DFT results

Within MACE-MPA-0 (machine-learned potential), cubic barium titanate ((001) biaxial strain, ε = +0.8%) is found to have a strain energy of 1.557 meV per atom and a ⟨σ∥⟩ (tension positive) of 2.343 GPa.
Within GGA-PBE, KEuAu2As2 (P-3m1, trigonal) (remark: doubtful) is found to have an average DOS within approximately ±0.2 eV of the Fermi level of 0.494 states/eV per atom and a spin polarization P close to the Fermi level of 52.33 %.
Fe3Co (Cmmm, orthorhombic) was studied in TPSS, where its average DOS within approximately ±0.2 eV of the Fermi level equals 0.864 states/eV per atom, its average Fermi velocity equals 3.392 10⁵ m/s, its spin polarization P close to the Fermi level equals 4.21 % and its maximum spin magnetic moment on a single atom equals 2.342 Bohr magnetons.
SnGeSe2 (R-3m) (-1% biaxial strain in the (0001) plane) was studied in r2SCAN meta-GGA, where its atomic volume equals 24 Å^3/atom.
Within LAK, AsSb3STe5 (R3m, rhombohedral) (remark: doubtful: it includes the strain energy of another functional's geometry) is found to have a formation energy of 0.0 eV/atom.
Within r2SCAN meta-GGA, an isolated sheet of Mo3S4Se2 (remark: doubtful) is found to have a conduction band minimum below the vacuum level of 4.6 eV.
CdHgZnS3 (P3m1) was studied in MACE-MPA-0 (machine-learned potential), where its modulus of rigidity (Hill average) equals 18.17 GPa, its isotropic Young's modulus in the Voigt–Reuss–Hill (VRH) scheme equals 48.99 GPa, its elastic stiffness c11 equals 82.35 GPa, its elastic stiffness c12 equals 40.13 GPa, its elastic stiffness c13 equals 35.25 GPa and its elastic stiffness c33 equals 99.38 GPa.
Within r2SCAN meta-GGA, an isolated sheet of ordered W0.5Mo0.5Se2 is found to have an ionization potential (IP) of 5.5 eV.